RPBE ΔSCF on r2SCAN+rVV10 geometries run on pristine Ru(0001), surface Ru atom (bonded to H and 9 Ru, and to C and Hf of the adsorbate; 0.1 Å above the adsorbate-free surface's top heavy atom) beside reacted Hf(MeCp)2Me(OMe) (split into C13H17HfO (on Ru) and CH3 (on Ru)), surface coverage 0.63 nm⁻² (remark: its lab check passed, but had no case like this; other products may be lower) finished: Ru 3d5/2 binding energy (referenced to the Fermi level, calibrated to one measured line) = 279.72 eV, Ru 3d5/2 core-level shift with respect to the substrate line = -0.28 eV